Q: What does PET-OMAD-S (machine-learned potential) give for Ta2Zr2S6TeSe [Cm]?
A: The volume is 22 Å³/atom.